First-principles data

gaseous SnCl(OH)3, name: chlorotrihydroxotin by binary-encounter-Bethe (BEB) theory on Hartree-Fock orbitals with an ωB97M-V threshold (remark: not checked against measurements) -> electron-impact total ionization cross section (TICS) at 12 eV 0.00766 Å², electron-impact total ionization cross section (TICS) at 15 eV 0.608 Å²
amorphous Hf2Si2O5N2, one triplet O2 molecule, at one cell's lowest site, centred 2.46 Å from the nearest atom of the undisturbed glass, closest contact O to O 2.52 Å by r2SCAN+rVV10 (remark: not checked against measurements; a learned potential made the glass; the search can miss sites where the gas takes an electron or reacts) -> solution energy E_sol (gas-phase reference, negative = bound) 0.56 eV, change in zero-point energy on dissolution 0.06 eV
free-standing Hf0.5Zr0.5O2 slab (parent phase: polar orthorhombic Pca21, orientation: (011), cation layers: 8), polar axis along c, alternating Hf/Zr layers, 3 OH⁻ added to the positive face and 3 H⁺ to the negative face per 1×2 cell (75 Å²) by r2SCAN+rVV10 (remark: not checked against measurements; it may have no barrier to the lower form; only metastable) -> expansion (+) or contraction (−) of the 1–2 cation layer spacing relative to bulk (numbering starts at the face the polarization points toward) -14.1 %, expansion (+) or contraction (−) of the 2–3 cation layer spacing relative to bulk (numbering starts at the face the polarization points toward) 5.8 %, expansion (+) or contraction (−) of the 3–4 cation layer spacing relative to bulk (numbering starts at the face the polarization points toward) -2.8 %, expansion (+) or contraction (−) of the 4–5 cation layer spacing relative to bulk (numbering starts at the face the polarization points toward) -1.3 %, expansion (+) or contraction (−) of the 5–6 cation layer spacing relative to bulk (numbering starts at the face the polarization points toward) -2.1 %, expansion (+) or contraction (−) of the 6–7 cation layer spacing relative to bulk (numbering starts at the face the polarization points toward) 2.4 %
α-cristobalite SiO2(101) surface with 4.9 single silanol groups/nm², reaction O-WF5* + MeNH2 → O-WF4(NHMe)* + HF (co-reactant's ligand exchange; following O-H* + WF6 → O-WF5* + HF; the grafted W is bonded to one O of the surface), lateral cell size 1.63 nm² by HSE06-D3(BJ)//r2SCAN+rVV10 (remark: not checked against measurements) -> energy change on reactant adsorption (adsorbed minus separated) -0.95 eV, net energy change from isolated reactants to isolated products -0.11 eV, reaction energy from isolated reactants to adsorbed products (before desorption) -0.55 eV, ΔE for desorption of the volatile product 0.44 eV
monoclinic gallium sesquioxide, C–H defect pair (C_O–H_i), O site type: 3 × Ga at mean 1.91 Å, spin polarization 1 μB at q = 0 and 0 μB at q = -1 by hybrid DFT (HSE06) (remark: one charge is never the lowest (negative U)) -> (0/−) CTL above the VBM 2.45 eV, (0/−) CTL below the CBM 1.76 eV
o-phase Hf0.5Zr0.5O2(100) on an amorphous SiO2 layer, added Cl atom (bonded to 1 Hf at 2.47 Å and 1 Zr at 2.52 Å with an angle of 103°; 0.1 Å into the amorphous SiO2 from the interface) at an O vacancy with added Cl (charge -1; 0.1 Å into the amorphous SiO2 from the interface) in a stack by HSE06 ΔSCF (remark: atoms' shifts narrowly missed their lab check; one small model of the interface; the alloy is an ordered stand-in; includes a wider rearrangement of the stack; atoms move off their sites) -> core-level Cl 2p3/2 binding energy (from the valence band maximum of orthorhombic Hf0.5Zr0.5O2, calibrated to one measured line) 195.29 eV
polar o-phase (Pca21) Hf0.5Zr0.5O2 (111) layer between two grounded Ir (111) contacts, 6 cation planes thick, ordered alloy, fcc Ir strained to fit the film, abrupt single-domain model, polarization counted from cubic fluorite, with 1 O removed for each outermost cation at its top interface, polarized away from the top interface, at the interface that the polarization points away from by r2SCAN+rVV10 (remark: not checked against measurements) -> interlayer spacing between the last cation layer of the film and the first electrode layer 2.33 Å, buckling of the first electrode layer 0.33 Å, net charge of the nearer electrode half by Bader partitioning, normalised to interface area -6.38 e/nm²
monoclinic indium gallium zinc oxide (InGaZnO4) (No. 10), Ga–Zn defect pair (GaZn–ZnGa), cation-ordered structure, total magnetic moment 1 μB for q = +1 and 0 μB for q = 0, metastable configuration at q = 0 by DD-r2SCAN + one-dimensional multiphonon theory with HSE06 coupling (remark: the carrier changes its orbital on the way; other routes probably dominate; such values missed their lab check badly, and real capture can be far faster) -> direct MPE electron capture cross section at 300 K (initial charge +1) 1.9e-24 cm²
amorphous In-Zn oxide (In:Zn = 2:1), In atom (bonded to 5 O at 2.06 to 2.14 Å), defect-free, quenched sample 7 by LAK on r2SCAN geometries (remark: such values missed their lab check, which had only other elements; a learned potential made the glass) -> indium-115 quadrupolar coupling C_Q 147 MHz
bare InP(110) surface, Cl atom (bonded to Mo; Cl-Mo 2.28 Å) of intact adsorbed MoO2Cl2, coverage = 0.68/nm2 by PBEsol ΔSCF on r2SCAN+rVV10 geometries (remark: its lab check passed, but had no case like this; less sure, as electrons probably drifted into a level that the hole pulls down) -> Cl 2p3/2 binding energy (referenced to the vacuum level of the adsorbate-free surface, calibrated to one measured line) 203.60 eV
Si₂N dangling-bond center near the Si(001)–Si3N4 interface after H addition, in the amorphous Si3N4, 0.1 Å away from interface 2 by hybrid DFT (HSE06) (remark: one site in one model; shallow levels aren't counted; a lower structure may be missing) -> stable defect charge state q from VBM to CBM of Si 0.00 e
bare (110) surface of In0.5Ga0.5As, etch step *AsH + HF(g) → F (on 1 Ga) + *AsH-H (HF splitting its H-F bond; once the site has reacted with 1 HF), 1.46 nm² slab model by transition-state theory on rev-vdW-DF2//r2SCAN+rVV10 (remark: not checked against measurements; a lower path may exist; the alloy is an ordered stand-in) -> base-10 logarithm of the reaction rate in s⁻¹ per unoccupied site, starting from the gaseous reactant at 1 Torr and 250 °C 0.1, base-10 logarithm of the reaction rate in s⁻¹ per unoccupied site, starting from the gaseous reactant at 1 Torr and 600 °C 1.8, log10 of the rate constant in s⁻¹ for reaction from the adsorbed state at 25 °C -8.2, log10 of the rate constant in s⁻¹ for reaction from the adsorbed state at 250 °C 1.7, log10 of the rate constant in s⁻¹ for reaction from the adsorbed state at 600 °C 7.0
CoCp(CO)2 adsorbed on hydroxylated wurtzite ZnO(0001), with 5.6 bridging OH per nm², non-dissociative adsorption, θ = 0.92 nm⁻² by r2SCAN+rVV10 (remark: not checked against measurements; the slab has an unscreened polarization field; a bond of the surface opens) -> E_slab+ads − E_slab − E_ads,free -1.89 eV
amorphous In-Ga-Zn-O (In:Ga:Zn = 1:2:1), O atom (neighbours Ga at 1.84 Å (which has 4 O), Zn at 2.01 Å (4 O), In at 2.11 Å (6 O), In at 2.59 Å (7 O)), melt-quench model no. 7, without defects, 1 eV smearing, energy calibration from the experimental ZnO peak position by r2SCAN with a full core hole (remark: such values missed their lab check; a learned potential made the glass) -> O K-edge onset energy (σ = 0.25 Mb) 532.35 eV, centroid energy of the O K-edge absorption spectrum between 528 and 548 eV 538.46 eV, location of the 1st of 2 maxima in the O K-edge absorption cross-section 534.1 eV, O K-edge NEXAFS peak energy (2nd peak out of 2) 537.8 eV
the reaction RuF5* + AlCl2* → RuF4* + AlCl2F* on Al/Ru-terminated RuAl(110) by harmonic transition-state theory on RPBE//rev-vdW-DF2 -> base-10 logarithm of the per-site forward rate constant in s⁻¹ at 200 °C and unit coverages 7.4, base-10 logarithm of the per-site forward rate constant in s⁻¹ at 300 °C and unit coverages 8.2, base-10 logarithm of the per-site forward rate constant in s⁻¹ at 400 °C and unit coverages 8.8, log10(k_rev/s⁻¹) at 300 °C, per site at unit coverages -5.3
bare C54-TiSi2(001), surface Ti atom (bonded to H and 7 Si, and to C of the adsorbate; level with the adsorbate-free surface's top heavy atom) beside intact adsorbed SiH3(NiPr2), coverage 0.64 per nm² by r2SCAN+rVV10 (remark: the thin slab distorts; the surface is metastable, as it has a lower form; a bond of the surface opens) -> bond distance R(Ti–H) 2.20 Å, shortest Ti–Si bond 2.56 Å, length of the longest titanium–silicon bond 2.87 Å, d(Ti–C_ads) 2.67 Å
Ru(0001)-(2×2)-O (hcp hollow, 1/4 ML), band of the Ru-O stretch of O bonded to Mo and Ru (one mode per cell) at the reacting site after the step MoO2Cl2 → MoO2Cl* + Cl*, A_cell = 1.0 nm² by rev-vdW-DF2 (remark: such values missed their lab check in r2SCAN+rVV10; the product may have lower forms) -> harmonic vibrational frequency 350 cm^-1
amorphous Ta2O5, one Ne atom by PBE0-D3(BJ) on r2SCAN+rVV10 geometries (remark: not checked against measurements; a learned potential made the glass) -> median over 5 cells of the minimum solution energy (relative to the free gas, negative if bound) 0.02 eV
O vacancy near the interface of SiO2 deposited on the polar faces of GaN, 6.1 Å into the amorphous SiO2 from interface 1, the Ga face, (0001), of GaN against SiO2, total charge 0, reaction: Si-Si + H2 → Si-H + H-Si by RPBE + transition-state theory with a kT/h prefactor (remark: one path at one site in one model; may include a change elsewhere in the stack; not checked against measurements) -> base-10 logarithm of the zero-point-corrected forward rate in s⁻¹ at 125 °C -14.9, base-10 logarithm of the zero-point-corrected forward rate in s⁻¹ at 400 °C -3.3, log10(k_rev/s⁻¹) with zero-point energy correction at 125 °C -34.5, log10(k_rev/s⁻¹) with zero-point energy correction at 400 °C -14.9
the gas-phase ligand exchange SiH3I + BH3 → SiH4 + BH2I by ωB97X-D3(BJ) -> bond length r(Si–I) (reactant 1, reacting bond) 2.42 Å, Mayer bond order in reactant 1 of the Si–I bond involved in the reaction 1.14, Hirshfeld charge of Si in the first reactant 0.28 e, R_B–H (reacting bond in reactant 2) 1.20 Å, BO_Mayer(B–H) of the reacting bond in reactant 2 0.98, B Hirshfeld charge (reactant 2) 0.18 e
hydroxylated α-Al2O3(0001), with 15.3 bridging OH per nm², reaction O-H* + Ga2Cl6 → O-Ga2Cl5* + HCl (first ligand exchange), 1.37 nm² cell by ωB97M-V//r2SCAN+rVV10 (remark: r2SCAN+rVV10 missed its lab check on barriers; a barrierless path may exist; a higher saddle may lie on the way; other bonds change too) -> ΔE‡_rev (adsorbed products) 0.49 eV
loss of one H atom from adsorbed Si2H6 to the Rh(111) surface, leaving SiH3SiH2* and H*, at a fluorine precoverage of 11.9 atoms per nm², lateral cell area: 1.01 nm² by rev-vdW-DF2 (remark: this method missed its lab check on clean surfaces' barriers; an adsorbed state may be short-lived; it may split as it lands; the saddle has no imaginary mode on a rigid slab; a reactant or product has no intact minimum) -> transition-state energy relative to the adsorbed reactant 0.13 eV
(100) surface of β-ZrF4 with one ZrF4 unit added, ligand transfer F* + AlCl(CH3)2 → CH3* + AlFCl(CH3), which hands CH3 to the added Zr atom (originally bonded to 6 F), A = 1.54 nm² per surface cell by rev-vdW-DF2//r2SCAN+rVV10 (remark: r2SCAN+rVV10 missed its lab check on barriers; a higher saddle may lie on the way; a lower path may exist; a surface atom is also pulled from its site) -> ΔE‡ relative to the adsorbed state 1.07 eV, ETS relative to the separated reactants -0.28 eV, barrier for the reverse step, starting from the adsorbed products 0.87 eV
gaseous GaCl2(OPh), name: dichloro(phenoxo)gallium by G0W0@ωB97X-D3(BJ)//ωB97X-D3(BJ) (remark: not checked against measurements) -> ionisation energy of occupied level 20, counted from the highest, degenerate levels grouped 23.7 eV, ionisation energy of occupied level 21, counted from the highest, degenerate levels grouped 25.0 eV, ionisation energy of occupied level 22, counted from the highest, degenerate levels grouped 25.5 eV, ionisation energy of occupied level 23, counted from the highest, degenerate levels grouped 26.6 eV, ionisation energy of occupied level 24, counted from the highest, degenerate levels grouped 27.5 eV, ionisation energy of occupied level 25, counted from the highest, degenerate levels grouped 28.1 eV